Simulation summary

| Formula | Symmetry | Case | Method | Remark | Density of states within about 0.4 eV of the Fermi level [states/eV per atom] | Spin polarisation near the Fermi level [%] | Net spin moment of the cell [μB] | Largest spin moment on one atom [μB] |
|---|---|---|---|---|---|---|---|---|
| NbMn₂Al | Fm3̄m | neutral Mn on the Al site, supercell of 32 atoms | DFT (PBE) | doubtful | 0.837 | -52.20 | 15.78 | 1.325 |